DFT results

According to HISS, the (11-20) surface of CaSn2Te3 [P-3m1] (4.5 Å film) has a calculated Eg^dir of 2.554 eV.

According to SevenNet-l3i5 (machine-learned potential), a V_{Li}^{0} center in trigonal rubidium lithium aluminum hydride Rb2LiAlH6 [#164] (60-site supercell, all Δμ = 0 relative to the elemental phases) has a formation energy E_f of 1.3 eV.

According to DFT (PBEsol), a Ba_{La} center (next to 4 Ag and 8 Si) in orthorhombic lanthanum silver silicide La2AgSi3 [#69] (1 in every 8 substituted) has a ΔE_sub of 1.1 eV.

At the MACE-MPA-0 (machine-learned potential) level, a neutral H interstitial in Al5As3Se3 [Pm] (33-atom cell, from the pure elements) shows a formation energy E_f of 0.1 eV.

According to DFT (r2SCAN), a Cd_{In} center (9-fold site) in tetragonal intermetallic AgIn5 [#140] (1 in every 20 substituted) has an a-axis lattice constant of 7.240 angstrom, a unit cell dimension c of 11.36 angstrom, a mean distance between the dopant and its 9 nearest neighbours of 3.133 angstrom and a volume change per atom of -0.934 %.

At the DFT (r2SCAN) level, Cl substituting for Se (site 2 of 3) in Cd2Zn4S3Se3 [Pm] (1 in 6) shows an a-axis lattice constant of 7.039 angstrom, a cell length b of 3.912 angstrom, a unit cell dimension c of 10.01 angstrom, a mean distance between the dopant and its 4 nearest neighbours of 2.639 angstrom and a volume change per atom of 0.021 %.

According to hybrid DFT (HSE06), the (110) face of cubic intermetallic MgPd2Cu [#225] (film 4.3 angstroms in thickness) (remark: doubtful: it includes the strain energy of another functional's geometry) has an E_surf of 1.3 J/m^2.

At the PET-OMat-S (machine-learned potential) level, a Sb_{Ti} center in tetragonal Ti2GeO6 [#136] (1 in every 8 substituted) shows a ΔE_sub of 5.0 eV.